Computed values

compound	symmetry	method	enthalpy of formation [eV/atom]
Nb7Ge	Pm-3	DFT-r2SCAN	-0.17
yttrium titanium nitride (YTi4N5)	P3	DFT-r2SCAN	-1.85
Zn5O4	Pc	DFT-r2SCAN	-1.43
ruthenium iridium oxide (Ru2IrO7)	P2_12_12	r2SCAN+rVV10	-1.05
ZrCoPd2 intermetallic	P3m1	DFT-r2SCAN	-0.54
hafnium gallium nitride (Hf2Ga2N)	Pmmn	DFT-r2SCAN	-0.85
ScTi3Co3Pd9	R-3m	DFT-r2SCAN	-0.55
Zn2SnO6C	R-3m	r2SCAN+rVV10	-1.44
BaTi4Cu2 intermetallic	P4_2/mnm	DFT-r2SCAN	0.19
Co2NiCuBe3 intermetallic	I4mm	DFT-r2SCAN	-0.20
NiPd3 intermetallic	P6_3/mmc	DFT-PBEsol	0.06
Sr2Os2O7	Fd-3m	DFT-r2SCAN	-1.93